Calculated properties

[r2SCAN with HSE06 band edges] Ruddlesden-Popper Sr₂HfO₄ (I4/mmm, tetragonal), Cl incorporated on the O sublattice (Cl_{O}), on the 4e position, fractional coordinates 0, 0, 0.16 (remark: The perfect crystal gains by a distortion that a defect or a carrier set off in another calculation, so it is probably unstable at 0 K, and these numbers are for the undistorted form): (0/+1) defect level above the top of the valence band = 5.26 eV, (0/+1) defect level below the bottom of the conduction band = 0.00 eV
[DFT-HSE06] K₃AlAs₂ (P1̄, triclinic), interstitial K (Kᵢ): (0/+1) defect level above the top of the valence band = 1.12 eV, (0/+1) defect level below the bottom of the conduction band = 0.03 eV
[DFT-HSE06] CaSnO3 (Pnma), F on O's site, site 4c at 0.46 0.25 0.6: (0/+1) defect level above the top of the valence band = 4.16 eV, (0/+1) defect level below the bottom of the conduction band = 0.02 eV
[DFT-HSE06] zinc-blende beryllium telluride, Al incorporated on the Be sublattice (Al_{Be}): (-1/+1) defect level above the top of the valence band = 2.50 eV, (-1/+1) defect level below the bottom of the conduction band = 0.20 eV
[DFT-r2SCAN] HZO (Pc, monoclinic), H interstitial complexed with the H interstitial (Hᵢ–Hᵢ), chemically ordered alloy: (0/+2) defect level above the top of the valence band = 2.96 eV, (-2/0) defect level above the top of the valence band = 3.18 eV
[r2SCAN+rVV10 with HSE06 band edges] SrCuSb (P6₃/mmc, hexagonal), vacancy on the Sb sublattice (V_{Sb}) (remark: further charges may be stable): (0/+1) defect level above the top of the valence band = 0.37 eV, (0/+1) defect level below the bottom of the conduction band = 0.03 eV
[DFT-HSE06] diamond cubic Si (Fd-3m), Al on Si's site next to interstitial C (remark: Al_Si–C_i(+1) can rearrange into a lower defect; Al_Si–C_i can rearrange into a lower defect): (0/+1) defect level above the top of the valence band = 0.36 eV, (0/+1) defect level below the bottom of the conduction band = 0.79 eV
[DFT-HSE06] Ag₂GaAlO₄ (P3̄m1, trigonal), vacancy on the Al sublattice (V_{Al}): (-3/-2) defect level above the top of the valence band = 1.34 eV, (-3/-2) defect level below the bottom of the conduction band = 1.08 eV
[r2SCAN with HSE06 band edges] zircon scandium vanadate, Cr incorporated on the Sc sublattice (Cr_{Sc}): (+2/+3) defect level above the top of the valence band = 0.30 eV, (+2/+3) defect level below the bottom of the conduction band = 3.87 eV, (+1/+2) defect level above the top of the valence band = 0.91 eV, (+1/+2) defect level below the bottom of the conduction band = 3.26 eV, (0/+1) defect level above the top of the valence band = 1.31 eV, (0/+1) defect level below the bottom of the conduction band = 2.86 eV
[DD-RSH-CAM] STO (R3̄c, rhombohedral), vacancy on the O sublattice (V_{O}) (remark: further charges may be stable; By its imaginary polar vibration the perfect crystal would distort at 0 K, and these numbers are for the undistorted form): (+1/+2) defect level above the top of the valence band = 4.33 eV, (+1/+2) defect level below the bottom of the conduction band = 0.00 eV, (0/+1) defect level above the top of the valence band = 4.33 eV, (0/+1) defect level below the bottom of the conduction band = 0.00 eV
[DFT-HSE06] BeZnSi₂P₄ (I4̄, tetragonal), vacancy on the Be sublattice (V_{Be}) (remark: further charges may be stable): (0/+2) defect level above the top of the valence band = 0.40 eV, (0/+2) defect level below the bottom of the conduction band = 1.57 eV
[PBE0] quartz (silicon dioxide) (P3₂21, trigonal), Cu interstitial complexed with Ga incorporated on the Si sublattice (Cuᵢ–Ga_{Si}): (0/+1) defect level above the top of the valence band = 3.12 eV
[DFT-HSE06] lanthanum sesquisulfide (Pnma, orthorhombic), vacancy on the La sublattice (V_{La}), Wyckoff position 4c at (0.14, 0.25, 0.2): (-1/+1) defect level above the top of the valence band = 0.84 eV, (-1/+1) defect level below the bottom of the conduction band = 0.89 eV, (-3/-1) defect level above the top of the valence band = 0.96 eV, (-3/-1) defect level below the bottom of the conduction band = 0.76 eV
[DFT-HSE06] CdZnTe₂ (Cm, monoclinic), Al incorporated on the Zn sublattice (Al_{Zn}), at (0.75, 0, 0.25), Wyckoff 2a: (0/+1) defect level above the top of the valence band = 1.82 eV, (0/+1) defect level below the bottom of the conduction band = 0.01 eV
[r2SCAN+rVV10 with HSE06 band edges] α-bismuth(III) telluride, Sn incorporated on the Bi sublattice (Sn_{Bi}) (remark: further charges may be stable): (-1/0) defect level above the top of the valence band = 0.08 eV, (-1/0) defect level below the bottom of the conduction band = 0.78 eV
[DD-RSH-CAM] SrSnS3 (Pnma), S vacancy, site 4c at 0.35 0.25 0.5 (remark: further charges may be stable): (0/+2) defect level above the top of the valence band = 1.44 eV, (0/+2) defect level below the bottom of the conduction band = 0.48 eV
[r2SCAN+rVV10 with HSE06 band edges] CdZnSe₂ (P3m1, trigonal), vacancy on the Cd sublattice (V_{Cd}) (remark: further charges may be stable): (-2/-1) defect level above the top of the valence band = 0.94 eV, (-2/-1) defect level below the bottom of the conduction band = 0.82 eV
[DFT-HSE06] digallium pentatelluride (I4/m, tetragonal), I incorporated on the Te sublattice (I_{Te}), Wyckoff position 8h (0.19, 0.33, 0) (remark: further charges may be stable): (0/+1) defect level above the top of the valence band = 1.51 eV, (0/+1) defect level below the bottom of the conduction band = 0.00 eV
[r2SCAN+rVV10 with HSE06 band edges] BiSb₇Te₁₂ (C2/m, monoclinic), vacancy on the Bi sublattice (V_{Bi}): (-1/0) defect level above the top of the valence band = 0.00 eV, (-1/0) defect level below the bottom of the conduction band = 0.48 eV, (-2/-1) defect level above the top of the valence band = 0.00 eV, (-2/-1) defect level below the bottom of the conduction band = 0.48 eV, (-3/-2) defect level above the top of the valence band = 0.01 eV, (-3/-2) defect level below the bottom of the conduction band = 0.47 eV
[r2SCAN with HSE06 band edges] Ba(BF4)2 (C2/m), K on Ba's site (remark: further charges may be stable): (-1/0) defect level above the top of the valence band = 2.85 eV, (-1/0) defect level below the bottom of the conduction band = 7.78 eV
[r2SCAN with HSE06 band edges] BaGeSi3O9 (P-6c2), Pr on Ba's site (remark: 4f levels left out): (0/+1) defect level above the top of the valence band = 4.75 eV, (0/+1) defect level below the bottom of the conduction band = 1.25 eV, (-1/0) defect level above the top of the valence band = 5.06 eV, (-1/0) defect level below the bottom of the conduction band = 0.93 eV
[DFT-HSE06] scandium oxychloride (Pmmn, orthorhombic), Zr incorporated on the Sc sublattice (Zr_{Sc}): (0/+1) defect level above the top of the valence band = 4.93 eV, (0/+1) defect level below the bottom of the conduction band = 1.07 eV, (-1/0) defect level above the top of the valence band = 5.61 eV, (-1/0) defect level below the bottom of the conduction band = 0.39 eV
[r2SCAN with HSE06 band edges] Zn₄SeS₃ (P4̄3m, cubic), H interstitial (Hᵢ): (-1/+1) defect level above the top of the valence band = 1.89 eV, (-1/+1) defect level below the bottom of the conduction band = 1.14 eV
[DFT-HSE06] zircon-type ZrSiO₄, N incorporated on the O sublattice complexed with La incorporated on the Zr sublattice (N_{O}–La_{Zr}) (remark: La_Zr–N_O(+4) may not be converged; La_Zr–N_O(+3) may not be converged; the host may rearrange around La_Zr–N_O(+3); the host may rearrange around La_Zr–N_O(+4)): (+3/+4) defect level above the top of the valence band = 0.82 eV, (+3/+4) defect level below the bottom of the conduction band = 5.63 eV